First-principles data

[r2SCAN-D4//PBE0-D3(BJ)] gas-phase reaction Cd(NEt2)2 → Cd(NEt2) + NEt2 (remark: not checked against measurements): bond strength as the dissociation enthalpy at T = 298 K = 201.0 kJ mol⁻¹
[ωB97M(2)//PBE0-D3(BJ)] gas-phase reaction Zn(CF3)Cl → ZnCl + CF3 (remark: the same calculation in ωB97M-V missed its lab check): bond strength as the dissociation enthalpy at T = 298 K = 300.6 kJ mol⁻¹
[CCSD(T)//PBE0-D3(BJ)] gas-phase reaction PMe2Et → PMe2 + Et: bond strength as the dissociation enthalpy at T = 298 K = 297.1 kJ mol⁻¹
[ωB97M(2)//PBE0-D3(BJ)] gas-phase reaction Rh(acac)(C4H6) → Rh(acac) + butadiene, C4H6: butadiene, acac: acetylacetonato (remark: not checked against measurements; a ground state's spin is unsure): bond strength as the dissociation enthalpy at T = 298 K = 334.2 kJ mol⁻¹